Calculated properties

Within HSE, a regular Si-Si bond with added 2 H near the interface of Si4O5N2 on Si(001) (0.1 Å into the amorphous Si4O5N2 from interface 2) (remark: one site in one model; a metastable level; the passivant doesn't stay bonded at the defect; the defect moves or rebonds away from this site; includes a wider rearrangement of the stack; this method missed its lab check) is found to have a (+2/+1) charge transition level above the Si VBM of 0.46 eV.